r²SCAN gives cubic SmCu₄Ag (F4̄3m) a formation energy of -0.21 eV per atom.

r²SCAN gives tetragonal BaOs₂P₂ (I4/mmm) a quadrupole coupling size (Os) of 517 MHz and a highest NQR line (Os) of 258 MHz.

r²SCAN predicts that tetragonal SrIrPtGe₂ (P4/nmm) has a field gradient Vzz (Ir) of 8.17 ×10²¹ V/m² and a field gradient's asymmetry (Ir) of 0.00.

r2SCAN+SOC predicts that orthorhombic Li₃MnO₂F₂ (Cmmm) has an orbital moments (spins along a, Mn) of -0.001 μB.

r2SCAN+rVV10 predicts that the Sb(011̄2)/single-layer MoSSe (Se side down) junction has a spacing of 3.461 Å.

r2SCAN+SOC predicts that Y2Fe4RhB4 (Fmmm) has a magnetic anisotropy constant of 0.32 MJ/m³ and a magnetic anisotropy energy of 0.13 meV per magnetic atom.

r2SCAN+SOC gives holes in tetragonal BaMg₂Sn₂ (P4/nmm) (remark: The undoped crystal's own electrons and holes change the coefficient by 10 μV/K or more up to 10²¹ per cm³ at 300 K, up to 10²¹ at 600 K and up to 10²¹ at 900 K, and the second set's often at heavier doping and lower temperature too. Those values, of which some even have their sign reversed, hang on the overlap, and on giving electrons and holes the same relaxation time. r2SCAN can close a real gap. HSE06 gives these bands no gap) a Seebeck coefficient at 600 K (doping 1e+18 per cm³) of 3 μV/K and a Seebeck coefficient at 600 K (doping 1e+19 per cm³) of 3 μV/K.

HSE06+SOC predicts that orthorhombic rubidium graphite (RbC₈) (Fddd) has a undoped Seebeck coefficient with scattering by density of states (900 K) of -1 μV/K.